Simulation summary

Formula	Symmetry	Case	Method	Remark	Result
Pd5TlSb	P4/mmm	-	PET-OMAD-S (machine-learned potential)	-	Voigt–Reuss–Hill shear modulus 46.08 GPa; Young's modulus E in the Hill approximation 125.2 GPa; C11 186.3 GPa; C12 118.0 GPa; C13 131.8 GPa; C33 189.9 GPa
AgAuCu2	#119	-	r²SCAN	-	ρ 12.35 g/cm3; nearest-neighbor distance averaged over all atoms 2.693 Å; a-axis length 3.808 Å; c-axis length 8.012 Å; avg. NN distance at the Ag site (12 neighbors) 2.740 Å
CdCu2GeTe4	#121	[001] axis strained by +2%, remaining dimensions unchanged	r²SCAN	-	total energy per atom referenced to zero strain 2.189 meV/atom; uniaxial normal stress (compression negative) 1.317 GPa
CaGePt2Si	#129	-	r²SCAN	-	density of states within about 0.2 eV of the Fermi energy 0.418 states/eV per atom
Mg2InSbO6	R3	-2% uniaxial strain along [0001]	HSE06	-	computed band-gap energy 4.16 eV
Y4Pt3Ga	Pmm2	-2% biaxial strain in the (001) plane	r²SCAN	-	density of states within about 0.2 eV of the Fermi energy 0.714 states/eV per atom; total energy per atom referenced to zero strain 7.102 meV/atom; mean in-plane normal stress in the tension-positive convention -2.492 GPa
HgSeSi	#156	-	PBEsol	-	volume 21.4 Å³ per atom
AgIn6NiPd4	#139	-	SevenNet-0 (machine-learned potential)	without LO-TO splitting	highest optical phonon frequency at Γ 153 cm^-1
Pb5S2SeTe2	#107	-	r²SCAN	-	reciprocal of the direction-averaged inverse hole effective mass 0.303 m0
Cu3Ge4O12Sr	#204	-	LDA	-	computed band-gap energy 0.69 eV
CS2TaV	#156	-	RPA@r²SCAN	-	E_f -0.97 eV atom⁻¹
Al2TaZn	#139	-	HSE06	-	volume 15.8 Å³ per atom
KBiZr2O6	R3	-	MACE-MPA-0 (machine-learned potential)	-	wavenumber of the lowest-lying optical phonon at the Brillouin zone centre (negative if imaginary) 84.72 cm^-1
Pu2Rh2In	P4/mbm	-	LDA	-	density of states within about 0.2 eV of the Fermi energy 2.868 states/eV per atom; spin polarization around the Fermi energy 79.67 %; maximum local spin moment 4.810 μ_B
Fe6GaIn	#123	-	WC	-	density of states within about 0.2 eV of the Fermi energy 0.450 states/eV per atom; spin polarization around the Fermi energy -55.97 %; maximum local spin moment 2.467 μ_B
S4Sc5Si	#87	-	HISS	-	volume 18.1 Å³ per atom
Ba5Bi2OS	#123	-	TASK	-	reciprocal of the direction-averaged inverse hole effective mass 0.331 m0
C2H5Cl	#14	under 1 GPa pressure	B3PW91	-	computed band-gap energy 7.50 eV
AgAlGeO4	I-4	-	PBEsol	-	volume 14.2 Å³ per atom
Co5NbRuW	#25	-	r²SCAN	-	computed band-gap energy 0.00 eV
Cu2F8SbSr	#2	-	SevenNet-l3i5 (machine-learned potential)	-	volume 14.6 Å³ per atom
Ag2CdSe3SiTe	#8	under 1 GPa pressure	PBEsol	-	computed minimum direct band gap 0.284 eV
CdMgO4Zn2	#6	under biaxial strain of +2% in the (010) plane	PBEsol	-	a-axis length 5.438 Å; lattice parameter b 3.243 Å; c-axis length 5.936 Å; ρ 5.258 g/cm3; nearest-neighbor distance averaged over all atoms 2.002 Å; minimum first-shell distance around Mg 1.942 Å
Fe3In	#223	-	PET-OMat-S (machine-learned potential)	without LO-TO splitting	highest optical phonon frequency at Γ 255 cm^-1
Ge7Pb2Sn3	#8	-	r²SCAN	-	avg. NN distance at the Pb site (4 neighbors) 2.736 Å
Ru2Ta	#181	under 6 GPa pressure	r²SCAN	-	density of states within about 0.2 eV of the Fermi energy 1.122 states/eV per atom
C11b AlCr2	#139	-	HSE06	-	volume 12.2 Å³ per atom
Fr2TeCl6	Fm-3m	-	HSE06	-	computed band-gap energy 3.60 eV
Pb4SSe5	#12	-	r²SCAN	doubtful: it relaxed to a cell whose proportions differ from the given one's by over 8%	E_f -0.40 eV atom⁻¹
Cd5Hg2STe6	Cm	-	PET-OMat-S+D3(BJ) (machine-learned potential)	-	Voigt–Reuss–Hill shear modulus 12.74 GPa; Young's modulus E in the Hill approximation 34.64 GPa; Poisson's ratio νH in the Hill approximation 0.359; aggregate compressional wave velocity VP 3.040 km s⁻¹; aggregate shear-wave velocity VS 1.425 km s⁻¹; elastic Debye temperature θD 148.5 K
AgCaFTe	#129	uniaxially strained by -1% along [001]	r²SCAN	-	volume 20.8 Å³ per atom
GaPdSn	#160	-	r²SCAN	-	ρ 8.550 g/cm3; nearest-neighbor distance averaged over all atoms 2.664 Å; a-axis length 3.233 Å; c-axis length 18.98 Å; avg. NN distance at the Ga site (3 neighbors) 2.583 Å